First-principles data

* InBiSc2Te6 (space group Pm): r2SCAN+rVV10 (remark: doubtful: it includes the strain energy of another functional's geometry) mixing enthalpy with respect to R3m BiScTe3 and R3m InScTe3 1.384 meV atom⁻¹